[HSE06@PBE] Pb2Bi2Te5 (space group Cm, monoclinic), (010) facet, 6.3 Å film: electron affinity = 3.46 eV
[PBE] Zn5Se2Te3 (space group R3m, rhombohedral), (11-20) facet, 6.3 Å film: electron affinity = 3.63 eV
[PBEsol] GeSc2Te4, sheet: electron affinity = 4.55 eV
[PBEsol] bronze-phase TiO2, (001) facet, 12.5 Å film: electron affinity = 4.38 eV [expt.: TiO2 (rutile, P42/mnm): electron affinity 4 eV]
[LDA] As2Se3 (space group R-3m, rhombohedral), sheet, 1 layer: electron affinity = 4.55 eV
[r²SCAN] Al5P2As3 (space group R3m, rhombohedral), (11-20) facet, 8.0 Å film: electron affinity = 4.18 eV
[LDA] NaBiSe2 (space group Fd-3m, cubic), (001) facet, 6.0 Å film: electron affinity = 3.49 eV
[r²SCAN] Li4NH (space group I4_1/a, tetragonal), (001) facet, 12.3 Å film: electron affinity = 1.17 eV
[PBE+D3(BJ)] α-CdSO4 (space group Pmn21), (100) surface, 13.1 Å film: electron affinity = 4.61 eV
[HSE06@PBE] chalcopyrite CdSiAs2, (110) facet, 4.2 Å film: electron affinity = 4.10 eV [expt.: CdSiAs2 (chalcopyrite, I-42d): electron affinity 3.85 eV]
[PW91] CdHgZnSe3 (space group P3m1, trigonal), (11-20) facet, 10.5 Å film: electron affinity = 4.53 eV
[r²SCAN] LaCu2InO4 (space group C2/m, monoclinic), (010) facet, 9.1 Å film: electron affinity = 2.39 eV
[PBE] KAlF4 (space group I-4m2, tetragonal), (100) facet, 7.3 Å film: electron affinity = 2.68 eV
[r²SCAN] AlN, sheet: electron affinity = 2.11 eV
[r²SCAN] AlP, (110) film, about 12 Å thick: electron affinity = 4.47 eV
[LDA] zinc-blende BP (space group F-43m), (110) surface, 11.3 Å film: electron affinity = 5.54 eV
[LDA] W3S4Se2 (space group Cm, monoclinic), sheet, 2 layers (remark: doubtful): electron affinity = 3.72 eV
[PBE+D3(BJ)] Ga3PAsSb (space group P3m1, trigonal), (11-20) facet, 6.1 Å film: electron affinity = 4.65 eV
[PBEsol] BaCa2As2 (space group Cmc21), (100) surface, 9.3 Å film: electron affinity = 2.65 eV
[HSE06] In2AlSb3 (space group I-4m2), (100) surface, 9.1 Å film: electron affinity = 3.68 eV
[PBE] mohite (Cu2SnS3), (010) facet, 11.6 Å film: electron affinity = 4.84 eV
[r²SCAN] 3R-MoS2 (space group R3m), sheet, 2 layers (remark: doubtful): electron affinity = 4.30 eV [expt.: MoS2 (P63/mmc): electron affinity 4 eV]
[PBEsol] β-InGaO3, (100) facet, 19.0 Å film: electron affinity = 4.94 eV
[PBEsol] HgGaAlO4 (space group R3m, rhombohedral), (11-20) facet, 6.3 Å film: electron affinity = 4.87 eV